Computed values

ferroelectric orthorhombic hafnium dioxide, interstitial H adjacent to a C-for-O substitution, most stable geometry for each charge state
functional: DD-r²SCAN
remark: not checked against measurements
minimum eigenvalue of the elastic dipole tensor P(q = -1), electron chemical potential at the VBM (positive for a defect that expands the host): 7.2 eV
P2 (principal elastic dipole components ordered P1 ≤ P2 ≤ P3, positive = expansive), q = -1, EF = E_VBM: 10.9 eV
largest elastic dipole eigenvalue at charge -1, Fermi energy at the valence-band maximum (positive if the lattice expands): 14.4 eV

w-aluminium nitride, Mo-for-Al substitution, most stable geometry for each charge state
functional: HSE
remark: the spin is unsure; not checked against measurements
algebraically smallest eigenvalue of Pij, the elastic dipole tensor, in the 0 charge state (positive if the crystal expands): 2.0 eV
intermediate principal elastic dipole component, charge 0 (sign convention: positive = expansive): 9.0 eV
P1 in the 0 charge state (elastic dipole principal values ordered P1 ≥ P2 ≥ P3, positive for dilatation of the crystal): 11.3 eV

4H-carborundum, interstitial W, most stable geometry for each charge state
functional: DD-r²SCAN
remark: not checked against measurements
minimum eigenvalue of the elastic dipole tensor P(q = +1), electron chemical potential at the VBM (positive for a defect that expands the host): 10.7 eV
P2 (principal elastic dipole components ordered P1 ≤ P2 ≤ P3, positive = expansive), q = +1, EF = E_VBM: 28.5 eV
largest elastic dipole eigenvalue at charge +1, Fermi energy at the valence-band maximum (positive if the lattice expands): 28.5 eV

diamond cubic elemental silicon (No. 227), interstitial Ni, most stable geometry for each charge state
functional: DD-r²SCAN
algebraically smallest eigenvalue of Pij, the elastic dipole tensor, in the 0 charge state (positive if the crystal expands): 1.9 eV
intermediate principal elastic dipole component, charge 0 (sign convention: positive = expansive): 1.9 eV
P1 in the 0 charge state (elastic dipole principal values ordered P1 ≥ P2 ≥ P3, positive for dilatation of the crystal): 4.3 eV